Calculated properties

[DFT (r2SCAN)] interstitial oxygen in amorphous indium gallium zinc oxide (In:Ga:Zn = 1:4:1), charge -1, with O bonded to Ga at 1.89 Å, Zn at 2.00 Å, In at 2.33 Å (remark: a learned potential made the glass): AIM charge q(O) of that atom = -0.87 e
[DFT (r2SCAN)] interstitial oxygen in amorphous indium gallium oxide (In:Ga = 1:5), charge -1, with O bonded to Ga at 2.06 Å, Ga at 2.06 Å, Ga at 2.20 Å (remark: a learned potential made the glass): AIM charge q(O) of that atom = -0.90 e